DFT results

With PET-OMat-S (machine-learned potential), we obtain for the (0001) face of intermetallic Ni2Ga3 (P-3m1) (4.9 Å film) a surface energy σ of 1.2 J/m2.
With PW91, we obtain for the (111) face of CaF2-type NiSi2 (15.6 Å film) (remark: doubtful: it includes the strain energy of another functional's geometry) a surface energy σ of 1.0 J/m2.
Calculations on the (100) face of sodium silver oxide (NaAgO2) (C2/m) (5.6 Å film) with DFT-PBEsol yield a surface energy σ of 0.2 J/m2.
Calculations on the (001) surface of InGaBi2 (P-4m2) (9.6 Å film) with vdW-DF-cx (remark: doubtful: it includes the strain energy of another functional's geometry) yield a surface energy σ of 0.4 J/m2.
With DFT-r2SCAN, we obtain for the (010) face of silver indium bismuth oxide (Ag3In2BiO6) (C2/m) (10.2 Å film) (remark: doubtful: it includes the strain energy of another functional's geometry) a surface energy σ of 0.9 J/m2.
Calculations on the (100) face of indium gallium telluride (In4GaTe5) (C2/m) (6.2 Å film) with DFT-r2SCAN (remark: doubtful: it includes the strain energy of another functional's geometry) yield a surface energy σ of 0.3 J/m2.
With DFT (LDA), we obtain for the (111) face of L12 MgAg3 (7.1 Å film) (remark: doubtful: it includes the strain energy of another functional's geometry) a surface energy σ of 1.1 J/m2.
Calculations on the (11-20) face of AlB2P2As (P3m1) (7.0 Å film) with DFT-PBE yield a surface energy σ of 0.8 J/m2.